* NiAl (Pm-3m), randomly placed Pd atoms on Ni sites, 6.1 per 100 lattice sites, or 12% of the Ni sites, atoms at rest, averaged over directions: LDA + Kubo-Greenwood on PBEsol geometries (remark: may be somewhat high, as the method gives the perfect crystal a resistivity too) electrical resistivity in the T → 0 limit 1.7 uOhm cm, residual electrical resistivity normalized by defect concentration 0.28 μΩ cm per % of sites
* Ir(111) (clean), band of the antisymmetric C-H stretch of CH3 bonded to Ir (2 modes per cell) at the reacting site after the step GaMe3 → GaMe2* + Me*, slab model with a cell area of 1.0 nm²: rev-vdW-DF2 (remark: such values missed their lab check in r2SCAN+rVV10; the product may have lower forms) mean harmonic wavenumber weighted by IR intensity 3010 cm-1
* bare 2×2 adatom–rest-atom reconstructed (111) face of Si, surface Si atom (bonded to 3 Si, and to C of the adsorbate; 1.1 Å below the adsorbate-free surface's top heavy atom; one of 2 alike) beside reacted InMe3 (split into CH3In (on Si) and 2 × CH3 (on Si)), surface coverage 0.65 nm⁻²: r2SCAN ΔSCF on r2SCAN+rVV10 geometries (remark: its lab check passed, but had no case like this; the real surface's full reconstruction is left out; other products may be lower) binding energy E_b of the silicon 2p3/2 level with respect to the vacuum level of the surface without adsorbates (calibrated to one measured line) 104.14 eV, Si 2p3/2 core-level shift with respect to the substrate line 0.06 eV, Si 2p3/2 initial-state shift vs. the substrate line -0.15 eV, final-state relaxation term in BE(Si 2p3/2) − BE(substrate Si 2p3/2) 0.21 eV
* gaseous GeH3(SH), name: (sulfanyl)germane: binary-encounter-Bethe (BEB) theory on G0W0 levels//ωB97X-D3(BJ) (remark: not checked against measurements) 10 eV total electron ionisation (EI) cross-section 0.0267 Å², 12 eV total electron ionisation (EI) cross-section 0.451 Å², 15 eV total electron ionisation (EI) cross-section 1.85 Å², 20 eV total electron ionisation (EI) cross-section 4.25 Å², 30 eV total electron ionisation (EI) cross-section 7.27 Å², 50 eV total electron ionisation (EI) cross-section 9.07 Å²